DFT results

r2SCAN+rVV10 predicts that a (131)-oriented Y6GaTe5 surface (C2/m) (Y termination above Y4GaTe5) has a surface relaxation Δz of the outer Y atoms (relative to the slab center, outward positive) of -0.50 Å.